When the band of the O-H stretch of OH bonded to Si (one mode per cell) at the reacting site after the step O-SiH2I* + H2O → O-SiH2(OH)* + HI (earlier: SiH2I2 binds at O-H and loses I as HI) on Q³ α-cristobalite SiO<sub>2</sub>(101) surface (4.9 SiOH nm⁻²) (1.6 nm² supercell) is calculated with r2SCAN+rVV10 (remark: the product may have lower forms), the average length of the bonds undergoing the stretching vibration is 0.965 Å and the Cartesian IFC between the bonded atoms in the bond direction is 48.8 eV/Å².
When the band of the Si-H stretch of SiH2 bonded to two Si (the lower in wavenumber of 2 such; one mode per cell) at the reacting site before the step Cl* + H* → HCl(g) (with one atom from each of two neighbouring top atoms that aren't dimerised (SiH-Cl and SiH-H); each site atom also has an outer H) on otherwise H-covered Si(001)-2×1 (2.4 nm² cell) is calculated with rev-vdW-DF2, the average length of the bonds undergoing the stretching vibration is 1.504 Å.
When the band of the Si-F stretch of F bonded to Si (the lower in wavenumber of 2 such; 4 modes per cell) on amorphous Si3N4 with 4.3 F and 4.3 NH per nm² (1.2 nm² supercell) is calculated with rev-vdW-DF2 (remark: one small patch, and a learned potential made the glass), the average length of the bonds undergoing the stretching vibration is 1.614 Å.
We ran PBEsol on the band of the O-H stretch of OH bonded to two Al (the higher in wavenumber of 2 such; 7 modes per cell) on surface-hydroxylated α-Al<sub>2</sub>O<sub>3</sub>(0001) with bridge-bonded OH at an areal density of 15.3 nm⁻² (1.4 nm² supercell) and found that its average length of the bonds undergoing the stretching vibration is 0.968 Å.